According to r2SCAN+rVV10, the reaction Al-O + H2O → Al-OH + H-O of one molecule with one Al-O bond in HfAl2O5 (amorphous) (at one 1.75 Å bond picked as typical, with the attacked Al bonded to 4 O, and the leaving O to 1 Al and 2 Hf at angles of 96° and 126° to the bond, at the transition state) (remark: a learned potential made the glass; other bonds change too; the attacked bond doesn't fully break) has a Bader charge of the attacked Al of 2.51 e, a Bader charge of the leaving O of -1.40 e, a Bader charge of the molecule's O of -1.39 e and a Bader charge of the transferred H of 0.64 e.

At the r2SCAN+rVV10 level, the reaction O-H* + HfCp(NMe2)3 → O-Hf(C5H5)(NMe2)2* + HNMe2 (HfCp(NMe2)3 = (cyclopentadienyl)tris(dimethylamido)hafnium) at a full inhibitor layer of benzotriazole (bound by benzotriazole + OH* → C6H4N3* + H2O; 2.1 per nm²), less one molecule per cell, on a-SiO2 with an OH site density of 4.1 sites/nm² (slab cell with a surface area of 1.45 nm²) (remark: not checked against measurements; one patch of a glass that a learned potential made; the reference layer relaxed to a lower form; the slab has a lower form) shows a reaction energy (from the separated reactants to the adsorbed products) of -1.65 eV and a reaction energy (from the separated reactants to the separated products) of -1.38 eV.

At the HSE06 on r2SCAN geometries level, an O atom (bonded to 1 In, 1 Ga and 2 Zn at 1.81 to 2.19 Å) in a-InGaZnO4 (cooling rate 3 K/ps) (defect-free quenched configuration #8) (remark: such values missed their lab check; a learned potential made the glass; the sign means little, as η is near 1) shows a quadrupole coupling C_Q of ¹⁷O of 2.73 MHz.

According to RPBE//rev-vdW-DF2, the reaction Ti(CH3)2Cp2* + H* → Ti(CH3)2(Cp)* + CpH* on Si-terminated C54-TiSi2(111) (remark: only an estimate, as no saddle converged) has an activation barrier from the separately adsorbed reactants of 2.16 eV.

According to HSE06-D3(BJ)//r2SCAN+rVV10, the etch step (*N)3Si(NH2) + H2O(g) → (*N)2Si(NH2)(OH) + *NH (H2O breaking the Si-N back bond) on a-Si3N4 (NH2 areal density = 4.3 nm⁻², NH areal density = 4.3 nm⁻²) (Si site, reactant r(Si-N) = 1.72, 1.75, 1.77, 1.77 Å, rupture of the 1.77 Å bond, A_cell = 1.16 nm²) (remark: not checked against measurements; its edge-sharing tetrahedra may be unusually reactive; one patch of a glass that a learned potential made; one site of one small amorphous model; the surface is metastable, as it has a lower form) has a reaction energy (from the separated reactants to the product) of 0.95 eV.

At the HSE06+rVV10 on r2SCAN+rVV10 geometries level, one Al atom on free-standing monolayer 1T-PtSe2 with one Pt vacancy (remark: the same calculation in r2SCAN+rVV10 missed its lab check; a much deeper state that heals the lattice may be missing; a lower state that displaces an atom of the sheet isn't counted) shows a binding energy (at its deepest site, against the free atom, positive if bound) of 4.68 eV and an energy relative to an adatom on the pristine sheet (at its deepest site) of -2.86 eV.

At the ωB97X-D3(BJ) level, gaseous TaF5(NH3)⁻ (doublet, anion of: amminepentafluorotantalum) shows a zero-point energy of 1.291 eV.

At the optB88-vdW//rev-vdW-DF2 level, CH on Si-terminated tetragonal MoSi2(112) with 7.3 preadsorbed Si atoms/nm² (lateral cell area: 1.24 nm²) (remark: the same calculation in rev-vdW-DF2 missed its lab check on clean surfaces; the surface itself rearranges; the search may have missed a lower arrangement of the layer) shows a change in adsorption energy from the clean surface (positive if weaker) of 0.30 eV.

At the HSE06 hybrid DFT level, a vacancy of O next to a vacancy of Si in ZrSiO4 (I41/amd) (in its lowest form at each charge) (remark: not checked against measurements) shows a lowest principal value of the elastic dipole (positive if it expands the crystal) (charge -2, Fermi level at the valence band top) of 4.9 eV, a middle principal value of the elastic dipole (positive if it expands the crystal) (charge -2, Fermi level at the valence band top) of 7.8 eV and a highest principal value of the elastic dipole (positive if it expands the crystal) (charge -2, Fermi level at the valence band top) of 16.8 eV.

According to r2SCAN+rVV10, perovskite SrTiO3:La,Al (1 La_Sr + 1 Al_Ti per 4 f.u.) (lowest-energy ordering found, film strained 0% biaxially in the (110) plane, symmetry P1, pseudocubic axes chosen so that a ≤ b) (remark: this method missed its lab check; for one orientation of the dopants; the cell is polar, so this may be a frozen ferroelectric's response; its symmetry isn't settled; r2SCAN+rVV10 missed a lab check of how strain shifts anatase's soft mode; omits the quantum motion that keeps real SrTiO3 non-polar) has a soft-mode frequency along a of 89 cm-1, a soft-mode frequency along b of 26 cm-1, a soft-mode frequency along c of 174 cm-1, a soft-mode share of the ionic permittivity along a of 0.16, a soft-mode share of the ionic permittivity along b of 0.31 and a soft-mode share of the ionic permittivity along c of 0.47.

According to DFT (PBEsol), Zn-doped polar orthorhombic ZrO2 (Pca2₁) with Zn on 3.12% of cation sites and charge-compensating vacancies on 1.56% of O sites (zero external stress, single Zr31ZnO63 SQS cell, concerted ferroelectric switching via tetragonal geometry) (remark: not checked against measurements) has a switching barrier of 28.5 meV per formula unit, an energy of the reversed state relative to the start, with the dopants left in place of 7.2 meV per formula unit and a spontaneous polarization (half the charge switched along c) of 49.8 μC/cm².

At the scalar-relativistic r2SCAN level, an isolated neutral V–Hg atom pair (lowest-energy electronic solution found, vs. two non-interacting atoms) (remark: not checked against measurements) shows an interaction energy (0.7 Å apart) of 748.1 eV, an interaction energy (0.8 Å apart) of 439.6 eV and an interaction energy (0.9 Å apart) of 269.5 eV.

According to HSE06 on r2SCAN geometries, an H atom (neighbours In at 1.89 Å (which has 4 O), In at 1.91 Å (5 O); nearest O at 2.80 and 2.92 Å) at an O vacancy holding one H (charge +1; as H on metal; the missing O was bonded to 3 In; nearest metals In at 1.9 Å, In at 2.0 Å, In at 2.9 Å, In at 3.6 Å and In at 3.7 Å) in a-In2O3 (remark: such values missed their lab check, which had only other elements; a learned potential made the glass) has a quadrupole coupling C_Q of ²H of 0.067 MHz and a field-gradient asymmetry η of 0.15.

At the PBE0-D3(BJ)/SMD//B3LYP-D4 level, the aqueous HF2⁻ etch step on SiN_x (cage cluster Si4(NH)6, Si-N bond broken at corner Si(NH2)-NH, other corners H-passivated) (microsolvated by 3 extra waters, 1 mol/L etchant, associative route) (remark: this method missed its lab check; in ωB97M-V/SMD it lies below a neighboring minimum, so is no barrier from that side) shows a Gibbs energy of the second transition state relative to the separated reactants (Si-N breaks, 25 °C) of -11.7 kJ/mol.

At the HSE06 + Boltzmann transport with a constant relaxation time level, YTe2 (P4/nmm) (geometry optimized at the r²SCAN level) (remark: the same calculation in r2SCAN missed its lab check on Hall coefficients for a constant mean free path; without dispersion, so weakly bound layers or chains may lie too far apart; may not be converged; so anisotropic that a polycrystal's value can lie far from the mean; numerically unsure, as it hardly conducts in one direction) shows an ordinary weak-field Hall coefficient at 295 K (negative if electron-like) (field along a) of -17.1 ×10⁻¹⁰ m³/C, an ordinary weak-field Hall coefficient at 295 K (negative if electron-like) (field along c) of 0.831 ×10⁻¹⁰ m³/C and an ordinary weak-field Hall coefficient at 295 K (negative if electron-like) (averaged over directions) of -11.2 ×10⁻¹⁰ m³/C.

According to r2SCAN-D4//ωB97X-D3(BJ), CH3CF=CH2(g) dissociating to CH2CFCH2(g) and H(g) (parent molecule: 2-fluoropropene) (remark: not checked against measurements) has a bond dissociation energy at 0 K of 3.52 eV.